Calculated properties

Within PBEsol, the band of the symmetric Si-H stretch of SiH2 bonded to Cl and Ge (one mode per cell) at the reacting site after the step SiH2Cl2(g) → SiH2Cl* + Cl* (at two bonded surface atoms (bare Ge and bare Ge)) on otherwise H-terminated Si(110) (lateral cell size 1.3 nm²) (remark: not checked against measurements; the product may have lower forms) is found to have an infrared intensity (per cell, field normal to the surface) of 2.4 km/mol.